First-principles data

Crystal  Symmetry  Functional  Remark  Result
tetragonal InBi  P4/nmm, tetragonal  r2SCAN  doubtful: it relaxed to a cell whose proportions differ from the given one's by over 8%  minimum optical phonon frequency ω_min at the Γ point (imaginary modes negative) 40.88 cm^-1
tetragonal Mg₆AgSn  P4/mmm, tetragonal  SevenNet-l3i5 (machine-learned potential)  -  incompressibility 44 GPa